Computed values

TiWCo$_{4}$ [P-6m2, #187]
functional: PBEsol
density of states N(E) averaged over approximately E$_{F}$ ± 0.4 eV: 1.443 states/eV per atom
DOS spin polarization near E$_{F}$: -4.03 %
max. atomic spin moment m$_{s}$: 0.585 μ_B

CoCuAl$_{2}$ [Fm-3m, #225]
functional: BEEF-vdW
density of states N(E) averaged over approximately E$_{F}$ ± 0.4 eV: 0.544 states/eV per atom

Zr$_{8}$C$_{3}$N$_{4}$ [C2/m, #12], neutral C vacancy (V$_{\mathrm{C}}$) (site 1 of 2), 30-atom simulation cell
functional: r²SCAN+SOC
density of states N(E) averaged over approximately E$_{F}$ ± 0.4 eV: 0.293 states/eV per atom

Sc$_{3}$PTe [P-1, #2]
functional: vdW-DF3-opt2
density of states N(E) averaged over approximately E$_{F}$ ± 0.4 eV: 0.834 states/eV per atom

Ti$_{2}$Si$_{3}$ [P6$_{3}$/mmc, #194], Zr substituting for Ti (Zr$_{\mathrm{Ti}}$), substituted fraction x = 1/16
functional: mBEEF
density of states N(E) averaged over approximately E$_{F}$ ± 0.4 eV: 0.479 states/eV per atom

Ni$_{3}$In [Pm-3m, #221]
functional: BEEF-vdW
density of states N(E) averaged over approximately E$_{F}$ ± 0.4 eV: 1.078 states/eV per atom
DOS spin polarization near E$_{F}$: -30.27 %
max. atomic spin moment m$_{s}$: 0.246 μ_B

Nb$_{3}$PS$_{6}$ [P2$_{1}$/m, #11]
functional: GFN1-xTB (tight binding)
density of states N(E) averaged over approximately E$_{F}$ ± 0.4 eV: 0.827 states/eV per atom

inverse perovskite Ca3TlN
functional: rMS-RPBEl
density of states N(E) averaged over approximately E$_{F}$ ± 0.4 eV: 0.654 states/eV per atom

Hf$_{2}$ZrTaS$_{8}$ [Cm, #8], Se substituting for S (Se$_{\mathrm{S}}$) (site 6 of 8), substituted fraction x = 1/16
functional: r²SCAN+D3(BJ)
density of states N(E) averaged over approximately E$_{F}$ ± 0.4 eV: 0.277 states/eV per atom

VMo$_{3}$Ge$_{5}$Si$_{3}$ [Pm, #6]
functional: N12
density of states N(E) averaged over approximately E$_{F}$ ± 0.4 eV: 0.288 states/eV per atom

TaW$_{2}$ [I4/mmm, #139], Ti substituting for W (Ti$_{\mathrm{W}}$), substituted fraction x = 1/18
functional: r²SCAN+SOC
density of states N(E) averaged over approximately E$_{F}$ ± 0.4 eV: 0.571 states/eV per atom

YbIr$_{2}$ [Fd-3m, #227], neutral Yb vacancy (V$_{\mathrm{Yb}}$), 24-atom simulation cell
functional: MGGAC
remark: doubtful: the average over energy may be far from the value at the Fermi level itself, and can even change the other way
density of states N(E) averaged over approximately E$_{F}$ ± 0.4 eV: 0.803 states/eV per atom

IrIn3 [Cmcm], Hg substituting for In (3-fold site), 1 in 18
functional: LDA
density of states N(E) averaged over approximately E$_{F}$ ± 0.4 eV: 0.394 states/eV per atom

Ba$_{4}$RhO$_{6}$ [I4/mmm, #139], neutral O vacancy (V$_{\mathrm{O}}$) (next to 1 Rh), 33-atom simulation cell
functional: HSE06
remark: doubtful: the run may have ended in a false, metastable or unconverged electronic or spin state
density of states N(E) averaged over approximately E$_{F}$ ± 0.4 eV: 0.136 states/eV per atom

Zr$_{8}$Ga$_{4}$CN$_{3}$ [P-3m1, #164]
functional: HSE06
density of states N(E) averaged over approximately E$_{F}$ ± 0.4 eV: 0.279 states/eV per atom

Si4C [Imm2], As substituting for Si (site 2 of 5), 1 in 40
functional: r²SCAN
density of states N(E) averaged over approximately E$_{F}$ ± 0.4 eV: 0.087 states/eV per atom

Ba$_{2}$AgAuAs$_{2}$ [P-6m2, #187]
functional: r²SCAN-L
density of states N(E) averaged over approximately E$_{F}$ ± 0.4 eV: 0.066 states/eV per atom

Zr6FeAl2 [P-62m]
functional: HSE12s
density of states N(E) averaged over approximately E$_{F}$ ± 0.4 eV: 0.833 states/eV per atom

FeCo$_{2}$Ni [R3m, #160], Ga substituting for Ni (Ga$_{\mathrm{Ni}}$), 25% Ga doping
functional: r²SCAN
density of states N(E) averaged over approximately E$_{F}$ ± 0.4 eV: 0.750 states/eV per atom
DOS spin polarization near E$_{F}$: -60.16 %
total magnetization of the cell: 26.43 μ_B
max. atomic spin moment m$_{s}$: 2.778 μ_B

Nb$_{5}$Se$_{4}$ [I4/m, #87], Zn substituting for Nb (Zn$_{\mathrm{Nb}}$) (7-fold site), substituted fraction x = 1/15
functional: r²SCAN
density of states N(E) averaged over approximately E$_{F}$ ± 0.4 eV: 0.463 states/eV per atom

Rh$_{5}$Co$_{8}$Ni$_{3}$ [P3m1, #156], Fe substituting for Co (Fe$_{\mathrm{Co}}$) (site 4 of 8), 12.5% Fe doping
functional: optB88-vdW
density of states N(E) averaged over approximately E$_{F}$ ± 0.4 eV: 1.247 states/eV per atom
DOS spin polarization near E$_{F}$: -24.32 %
total magnetization of the cell: 17.64 μ_B
max. atomic spin moment m$_{s}$: 2.623 μ_B

orthorhombic Cu$_{2}$GeSe$_{3}$, Br substituting for Se (Br$_{\mathrm{Se}}$) (next to 2 Cu and 2 Ge), substituted fraction x = 1/15
functional: PBEsol
remark: doubtful: it relaxed to a cell whose proportions differ from the given one's by over 8%
density of states N(E) averaged over approximately E$_{F}$ ± 0.4 eV: 0.263 states/eV per atom

Nb$_{3}$Ru [P4/mmm, #123], neutral Nb vacancy (V$_{\mathrm{Nb}}$) (next to 4 Nb and 4 Ru), 32-atom simulation cell
functional: HSE06
density of states N(E) averaged over approximately E$_{F}$ ± 0.4 eV: 0.584 states/eV per atom

YIr$_{6}$Ge$_{3}$Si [P-6m2, #187], neutral Ge vacancy (V$_{\mathrm{Ge}}$), 33-atom simulation cell
functional: r²SCAN+D3(BJ)+SOC
density of states N(E) averaged over approximately E$_{F}$ ± 0.4 eV: 0.429 states/eV per atom

Fe$_{6}$CoPtNi$_{4}$ [Cm, #8], neutral Pt-on-Ni antisite defect (Pt$_{\mathrm{Ni}}$) (site 3 of 4), 36-atom simulation cell
functional: r²SCAN
density of states N(E) averaged over approximately E$_{F}$ ± 0.4 eV: 0.709 states/eV per atom
DOS spin polarization near E$_{F}$: -63.29 %
total magnetization of the cell: 65.85 μ_B
max. atomic spin moment m$_{s}$: 3.045 μ_B

Nb$_{3}$WSeTe$_{7}$ [Cm, #8], Sb substituting for Se (Sb$_{\mathrm{Se}}$), substituted fraction x = 1/4
functional: rev-vdW-DF2
remark: doubtful: the cells may differ in a second way, such as a distortion that only some of them made, so their differences needn't come from the stated change
density of states N(E) averaged over approximately E$_{F}$ ± 0.4 eV: 0.674 states/eV per atom

Y$_{4}$Ni$_{2}$InSn$_{4}$ [P-1, #2], neutral Y vacancy (V$_{\mathrm{Y}}$) (16-fold site), 33-atom simulation cell
functional: r²SCAN
density of states N(E) averaged over approximately E$_{F}$ ± 0.4 eV: 0.495 states/eV per atom

Sc$_{8}$SnSb$_{5}$ [I-4, #82]
functional: HISS
remark: doubtful: the cell may not be fully relaxed
density of states N(E) averaged over approximately E$_{F}$ ± 0.4 eV: 0.796 states/eV per atom

Zr$_{2}$TiMo$_{3}$N$_{6}$ [P312, #149], neutral Ti-on-Mo antisite defect (Ti$_{\mathrm{Mo}}$) (site 1 of 3), 36-atom simulation cell
functional: LDA
density of states N(E) averaged over approximately E$_{F}$ ± 0.4 eV: 0.354 states/eV per atom

Cr$_{23}$C$_{6}$ [Fm-3m, #225], Mo substituting for Cr (Mo$_{\mathrm{Cr}}$) (3-fold site), substituted fraction x = 1/23
functional: r²SCAN+rVV10
density of states N(E) averaged over approximately E$_{F}$ ± 0.4 eV: 0.765 states/eV per atom

L10 FeNi [P4/mmm]
functional: PBEsol
density of states N(E) averaged over approximately E$_{F}$ ± 0.4 eV: 0.833 states/eV per atom
Voigt–Reuss–Hill shear modulus: 104.1 GPa
E$_{Hill}$: 267.8 GPa
max. atomic spin moment m$_{s}$: 2.529 μ_B
ν$_{H}$: 0.286
polycrystalline longitudinal elastic wave velocity v$_{l}$: 6.268 km/s
experiment: Fe0.5Ni0.5 (alloy, Fm-3m): ordered moment 2.6 μB (for Fe, neutron diffraction and magnetometry)

ordered RuGe$_{0.5}$Si$_{0.5}$ [Fm-3m, #225], Fe substituting for Ru (Fe$_{\mathrm{Ru}}$), substituted fraction x = 1/16
functional: PBEsol
density of states N(E) averaged over approximately E$_{F}$ ± 0.4 eV: 0.221 states/eV per atom